First-principles data

CdPbSnS3 (Pmn21) by rev-vdW-DF2 => mixing energy relative to Pb2SnS3 and Cd2SnS3 in the Pmmn structure 6.591 meV per atom